First-principles data

Task: estimate the r²SCAN result for yttrium replacing scandium (Y_{Sc}) (site 1 of 4) in tetragonal In2ZrSc9 (P4/mmm, tetragonal) (1 out of 18).
Answer: mean density of states in a window of roughly ±0.4 eV centred on EF 1.304 states/eV per atom

Task: estimate the PBEsol result for a (11-20) film of Ca2SF2 (about 10 Å thick (on the ordered crystal's own axes), with Sr for the outermost Ca).
Answer: electron affinity 1.23 eV

Q: What does r²SCAN give for a neutral germanium-site vacancy (V_{Ge}) (site 11 of 15) in triclinic Ge15C (P1, triclinic) (32-atom supercell, C-rich conditions) (remark: doubtful: a label or description may not fit the structure that was computed)?
A: The energy of formation is 2.46 eV.

Task: estimate the r²SCAN result for trigonal Nb2TiPtS8 (P3m1, trigonal).
Answer: mean density of states in a window of roughly ±0.4 eV centred on EF 0.370 states/eV per atom

Q: What does r²SCAN give for the (110) surface of AgIn5 (P4/mmm) (6.9 Å film) (remark: doubtful)?
A: The mean density of states in a window of roughly ±0.2 eV centred on EF is 0.290 states/eV per atom.

Q: What does r²SCAN give for monoclinic Cu3MgS2Te2 (C2, monoclinic) (remark: doubtful: it includes the strain energy of another functional's geometry)?
A: The heat of formation is -0.41 eV per atom.

Q: What does HSE06 give for the (001) surface of TiTaB3 (Cmcm) (10.7 Å film)?
A: The mean density of states in a window of roughly ±0.2 eV centred on EF is 0.244 states/eV per atom.

Q: What does r²SCAN give for monoclinic Cu2NaKRb2As2 (Pm, monoclinic)?
A: The V/N is 28.4 Å3/atom.

Q: What does SevenNet-l3i5 (machine-learned potential) give for ScZr5N6 (C2/m)?
A: The Hill shear modulus is 125.0 GPa, the Hill-averaged Young's modulus is 318.8 GPa, the Poisson's ratio (Voigt–Reuss–Hill average) is 0.275, the polycrystalline longitudinal elastic wave velocity vl is 7.777 km s⁻¹, the aggregate shear-wave velocity VS is 4.331 km s⁻¹ and the θD from elastic constants is 624.5 K.

Task: estimate the PET-OMat-S (machine-learned potential) result for a neutral sulfur-site vacancy (V_{S}) (site 1 of 3) in hexagonal AlFeCe3S7 (P63, hexagonal) (24-atom cell, chemical potentials of the pure elements).
Answer: energy of formation 3.52 eV

Q: What does SCAN+rVV10 give for monoclinic SnNb2Hf (010) (P21/m, monoclinic) (5.4 Å thick film)?
A: The calculated band gap Eg is 0.00 eV.

Q: What does BEEF-vdW give for silicon replacing germanium (Si_{Ge}) in rhombohedral Rh3Y2Ge (R-3m, rhombohedral) (1 out of 4)?
A: The mean density of states in a window of roughly ±0.4 eV centred on EF is 0.527 states/eV per atom.

Q: What does HSE06 give for zirconium replacing actinium (Zr_{Ac}) in rhombohedral IrAcH6 (R-3m, rhombohedral) (1 out of 4)?
A: The calculated largest energy gap near the Fermi level is 1.848 eV, the calculated highest occupied to lowest unoccupied eigenvalue gap is 0.000 eV, the net magnetic moment of the simulation cell (spin only) is 1 Bohr magnetons and the maximum spin magnetic moment on a single atom is 0.631 Bohr magnetons.

Task: estimate the PBEsol result for monoclinic Cd4Mg4S2AsTe5 (P2, monoclinic) (middle pair) (remark: doubtful: the moment doesn't fit the electron count, so bands are partly filled on this k-mesh).
Answer: net magnetic moment of the simulation cell (spin only) 1.778 Bohr magnetons and maximum spin magnetic moment on a single atom 0.319 Bohr magnetons

Q: What does PET-MAD-S 1.6 (machine-learned potential) give for orthorhombic GaZr2Hf4Sb2 (Amm2, orthorhombic)?
A: The bulk modulus K is 109 GPa.

Task: estimate the HSE06 result for a neutral Cr vacancy in FrK2CrO4 (I-42m) (32-atom cell).
Answer: calculated largest energy gap near the Fermi level 0.317 eV, calculated highest occupied to lowest unoccupied eigenvalue gap 0.317 eV, net magnetic moment of the simulation cell (spin only) 2 Bohr magnetons and maximum spin magnetic moment on a single atom 0.382 Bohr magnetons

Task: estimate the PET-OMat-S (machine-learned potential) result for copper replacing silver (Cu_{Ag}) (12-fold site) in orthorhombic Ag5Pt5Sr2 (Pmmm, orthorhombic) (1 out of 10).
Answer: substitution energy -0.06 eV

Q: What does optB86b-vdW give for a neutral selenium antisite on the sulfur site (Se_{S}) in monoclinic Ge4SSe3 (Pc, monoclinic) (32-atom cell, chemical potentials of the pure elements) (remark: doubtful: it includes the strain energy of another functional's geometry)?
A: The energy of formation is 0.31 eV.

Task: estimate the HSE06 result for chlorine replacing tellurium (Cl_{Te}) in rhombohedral Ba2SeTe (R-3m, rhombohedral) (1 out of 7).
Answer: calculated largest energy gap near the Fermi level 2.461 eV and calculated highest occupied to lowest unoccupied eigenvalue gap 0.000 eV

Task: estimate the PBEsol result for a neutral aluminum-site vacancy (V_{Al}) (site 1 of 5) in rhombohedral Al5As2Sb3 (R3m, rhombohedral) (40-atom cell, chemical potentials of the pure elements) (remark: doubtful).
Answer: energy of formation 2.03 eV

Task: estimate the HSE06 result for orthorhombic Hg2Cd3S4Te (Imm2, orthorhombic).
Answer: calculated band gap Eg 0.71 eV

Q: What does HSE06 give for orthorhombic PdCaO3 (Cmcm, orthorhombic)?
A: The calculated largest energy gap near the Fermi level is 2.570 eV and the calculated highest occupied to lowest unoccupied eigenvalue gap is 2.570 eV.

Q: What does PET-OMat-S (machine-learned potential) give for monoclinic Ag3Pd3CaSr2Ba3 (C2, monoclinic)?
A: The V/N is 31.4 Å3/atom.

Q: What does vdW-DF2 give for rhenium replacing scandium (Re_{Sc}) in thortveitite (scandium disilicate) (1 out of 8)?
A: The net magnetic moment of the simulation cell (spin only) is 2 Bohr magnetons and the maximum spin magnetic moment on a single atom is 1.583 Bohr magnetons.

Q: What does r2SCAN+SOC give for lithium replacing copper (Li_{Cu}) (next to 3 Cu and 3 Si) in trigonal Cu4Ca2SiGe (P-3m1, trigonal) (1 out of 16)?
A: The mean density of states in a window of roughly ±0.4 eV centred on EF is 0.348 states/eV per atom.

Q: What does r2SCAN+rVV10 give for a neutral Si vacancy in Cr5MnSi2 (P-4m2) (32-atom cell, from the pure elements)?
A: The energy of formation is 4.00 eV.

Task: estimate the PBEsol result for trigonal Y3Sb2Se (P-3m1, trigonal).
Answer: C33 106.7 GPa, C44 62.15 GPa, Poisson's ratio (Voigt–Reuss–Hill average) 0.252, polycrystalline longitudinal elastic wave velocity vl 4.559 km s⁻¹, aggregate shear-wave velocity VS 2.626 km s⁻¹ and θD from elastic constants 290.3 K

Task: estimate the PBEsol+DMFT result for Cs substituting for Ba in BaFeNiP2 (Imm2) (1 in 6).
Answer: largest screened d-shell local moment in the paramagnetic phase 0.637 Bohr magnetons and largest instantaneous d-shell magnetic moment 1.829 Bohr magnetons

Task: estimate the HSE06 result for a neutral copper-site vacancy (V_{Cu}) in trigonal Cu2Mg2Ca3P4 (P-3m1, trigonal) (simulation box of 33 atoms).
Answer: calculated largest energy gap near the Fermi level 0.880 eV and calculated highest occupied to lowest unoccupied eigenvalue gap 0.000 eV

Task: estimate the PBEsol result for monoclinic InZnCsP2 (010) (C2/m, monoclinic) (6.2 Å thick film).
Answer: surface formation energy 0.53 J m-2

Task: estimate the HSE06+D3(BJ) result for an isolated sheet of monoclinic TiZrS2Se2 (P2/m, monoclinic) (number of layers: 2) (remark: doubtful: this k-mesh is coarse for a metal).
Answer: electron affinity 5.49 eV

Q: What does r²SCAN give for orthorhombic VTi2Ge6 (001) (C222, orthorhombic) (20.0 Å thick film)?
A: The mean density of states in a window of roughly ±0.2 eV centred on EF is 0.516 states/eV per atom.